Calculations on a (001) slab of Pt2Au3Ag2 [C2/m] (17.0 Å slab) with r²SCAN+SOC yield a density of states within about 0.2 eV of the Fermi energy of 0.411 states/eV per atom.
Calculations on a (100) slab of ScTi2PtN [I4/mcm] (11.4 Å slab) with HISS yield a density of states within about 0.2 eV of the Fermi energy of 0.206 states/eV per atom.
With hybrid DFT (HSE06), we obtain for ZnSi3O7 [Cc] a calculated max. energy gap near E_F of 6.265 eV and a calculated energy of the lowest unoccupied state relative to the highest occupied state of 6.265 eV.
Calculations on IrPtGe2Si2 [C2/m] with DFT (PBEsol) yield an a of 7.135 Å, a lattice constant b of 4.130 Å, a c-axis length of 7.161 Å, a density of 9.844 g/cm3, a ⟨d_NN⟩ of 2.513 Å and a mean separation ⟨d⟩ between platinum and its 8 closest neighbors of 2.536 Å.
With MACE-MPA-0 (machine-learned potential), we obtain for a Se-for-Cl substitution in MgInCl3 [Pm-3m] (substituted fraction x = 1/24) (remark: doubtful: the cell's symmetry or starting geometry may have kept it from a lower structure) a substitutional energy of 2.1 eV.
Calculations on a (001) slab of Hf5NbRu6 [Immm] (20.3 Å slab) with hybrid DFT (HSE06) yield a density of states within about 0.2 eV of the Fermi energy of 0.364 states/eV per atom.
Calculations on Ca2Pd3Sb2 [C2/m] with PET-MAD-S 1.6 (machine-learned potential) yield a formation enthalpy of -0.8 eV per atom.
Calculations on an In-for-Sn substitution in CaSnF6 [Fm-3m] (substituted fraction x = 1/4) with DFT (PBEsol) yield a substitutional energy of 3.9 eV.
With hybrid DFT (HSE06), we obtain for an Au-for-Si substitution in β-MoSi2 [P6222] (substituted fraction x = 1/18) a calculated max. energy gap near E_F of 0.211 eV and a calculated energy of the lowest unoccupied state relative to the highest occupied state of 0.000 eV.
Calculations on Cs2KMoBr6 [Fm-3m] with revTPSS yield a directional harmonic mean hole mass ⟨1/m_h*⟩⁻¹ of 2.928 mₑ and a largest local spin magnetic moment μ_spin of 2.433 μB.
With DFT (PBEsol), we obtain for a (10-10) slab of La3IrNi2Zn3 [P-62m] (12.3 Å slab) a calculated bandgap of 0.0 eV.
With hybrid DFT (HSE06), we obtain for La2Cu2Ga [P4/mbm] a density of states within about 0.2 eV of the Fermi energy of 0.511 states/eV per atom.
With PET-OMat-S+D3(BJ) (machine-learned potential), we obtain for InSiS3 [C2/m] a volume per atom of 22 Å³/atom.
Calculations on a (100) slab of Zr5TiC6 [C2/m] (6.9 Å slab) with PET-OMAD-S (machine-learned potential) yield a surface formation energy of 1.7 J/m².
With DFT (PBEsol), we obtain for neutral Pb on the Sn site (next to 1 Se and 5 Te) in Pb2SnSeTe2 [P1] (24 atoms per supercell) (remark: doubtful: the cells may differ in a second way, such as a distortion that only some of them made, so their differences needn't come from the stated change) a calculated energy of the lowest unoccupied state relative to the highest occupied state of 0.151 eV and a calculated max. energy gap near E_F of 0.221 eV.
With r²SCAN+SOC, we obtain for MoSi3C4 [Pmm2] a formation enthalpy of 0.1 eV per atom.